{"formula": "ZnGeO3", "sg": "Pnma", "xc": "HSE06", "volume [Å³ per atom]": 9.2}
{"formula": "Ca3GeN3", "sg": "R-3", "xc": "r2SCAN+rVV10", "volume [Å³ per atom]": 16.0}